DFT (r2SCAN) gives Lu2Pd2Sn (P4/mbm) a mass per unit volume of 10.91 g/cm3, an energy above the convex hull of competing phases of -8 meV atom⁻¹, a cohesive energy of 4.96 eV per atom and a DOS at the Fermi level of 0.49 per eV per atom.
r²SCAN+U gives Mn5H2F8 (P42/mnm) a mass per unit volume of 3.74 g/cm3 and an energy above the convex hull of competing phases of 29 meV atom⁻¹.